DFT results

Si3N4 (P6_3/m) (β-Si3N4-type phase, tensile loading in the [10-10] direction, all other stresses zero) was studied in DFT (PBEsol), where its true tensile stress at 1% strain equals 3.16 GPa, its true tensile stress at 2.5% strain equals 8.02 GPa, its true tensile stress at 5% strain equals 16.3 GPa, its true tensile stress at 7.5% strain equals 24.5 GPa, its true tensile stress at 10% strain equals 32.7 GPa and its true tensile stress at 12.5% strain equals 40.3 GPa.
Within DFT (PBEsol), Si (Fd-3m) (relaxed [111] tensile loading at a fixed hydrostatic pressure of 8 GPa, with the pressurized crystal as the stress and strain reference) is found to have a true tensile stress at 15% strain of 24.5 GPa, a true tensile stress at 17.5% strain of 26.4 GPa, a true tensile stress at 19.2% strain of 26.8 GPa, a true tensile stress at 20% strain of 26.8 GPa, a true tensile stress at 21.2% strain of 26.2 GPa and a true tensile stress at 21.9% strain of 25.8 GPa.
Mo (Im-3m) (under uniaxial strain perpendicular to (111), in-plane lattice parameters fixed) was studied in r2SCAN meta-GGA (remark: past the first instability in r2SCAN), where its true tensile stress at 15% strain equals 35.1 GPa, its true tensile stress at 18% strain equals 38.0 GPa, its true tensile stress at 21% strain equals 40.6 GPa, its true tensile stress at 24% strain equals 42.7 GPa, its true tensile stress at 27% strain equals 44.2 GPa and its true tensile stress at 30% strain equals 45.3 GPa.
SiC (F-43m) (in tension along [111], other stresses relaxed) was studied in r2SCAN meta-GGA, where its true tensile stress at 15% strain equals 48.3 GPa and its true tensile stress at 17.5% strain equals 46.6 GPa.
Ir (Fm-3m) (under uniaxial strain perpendicular to (100), in-plane lattice parameters fixed) was studied in DFT (PBEsol) (remark: past the first instability in r2SCAN), where its true tensile stress at 30% strain equals 58.8 GPa.
Within r2SCAN meta-GGA, CoSi2 (Fm-3m) (cubic fluorite, constant equitriaxial tension of 2 GPa plus stretching along [100], other σ components relaxed, Δσ and Δε taken from the equitriaxial state) (remark: run without spin, though a magnetic state lies lower at the highest stress) is found to have a true tensile stress at 1% strain of 1.33 GPa, a true tensile stress at 2.5% strain of 3.12 GPa, a true tensile stress at 5% strain of 5.86 GPa, a true tensile stress at 7.5% strain of 8.39 GPa, a true tensile stress at 10% strain of 10.7 GPa and a true tensile stress at 12.5% strain of 12.6 GPa.
Ge (Fd-3m) (uniaxial tension along [111] superimposed on a constant hydrostatic tensile stress of 2 GPa, other stress components relaxed, stress and strain relative to the hydrostatic state) was studied in RPBE, where its true tensile stress at 15% strain equals 8.60 GPa, its true tensile stress at 16.2% strain equals 8.47 GPa and its true tensile stress at 17.5% strain equals 8.14 GPa.
C (P6_3/mmc) (graphitic phase, under uniaxial tensile stress along [2-1-10]) was studied in rev-vdW-DF2, where its true tensile stress at 27.5% strain equals 116.0 GPa, its true tensile stress at 30% strain equals 116.2 GPa, its true tensile stress at 32.5% strain equals 115.2 GPa, its true tensile stress at 35% strain equals 114.4 GPa and its true tensile stress at 37.5% strain equals 113.2 GPa.